r²SCAN+U run on SrTi4O8 (P-1) finished: calculated E_gap = 0.85 eV
DFT (r2SCAN) run on YbAg2Si2 (I4/mmm) finished: calculated E_gap = 0.00 eV
r²SCAN+U run on SrMo2O2(P2O7)2 (P21/c) finished: calculated E_gap = 2.70 eV
DFT (r2SCAN) run on β-MoB2 (R-3m) finished: calculated E_gap = 0.00 eV [experiment: MoB2 (phase not stated): band gap = 0 eV (a metal, no gap)]